compound; case; theory; remark; result
amorphous SiO2 with 4.1 OH per nm²; "reaction O-H* + O-InCl2* → (O)2InCl* + HCl (later ligand exchange; following O-H* + InCl3 → O-InCl2* + HCl; the grafted In is bonded to one O and one OH of the surface), 1.45 nm² cell"; r2SCAN+rVV10; "may be largely strain; one patch of a glass that a learned potential made"; zero-point correction to the reaction energy to the separated products -0.15 eV
amorphous indium gallium zinc oxide with an atomic ratio of In:Ga:Zn = 2:1:3; "O atom (bonded to 1 In, 1 Ga and 2 Zn; to 1 In, 1 Ga and 1 Zn without the defect; 2.73 Å from the defect) at interstitial H (charge -1; as H on metal; nearest metals Ga at 1.6 Å, Zn at 1.9 Å, Zn at 3.1 Å, In at 3.2 Å and In at 3.3 Å)"; HSE06 on r2SCAN geometries; "such values missed their lab check; a learned potential made the glass; usually not the lowest form at this charge; includes a lasting rearrangement of the glass"; nuclear quadrupole coupling constant C_Q of ¹⁷O -2.60 MHz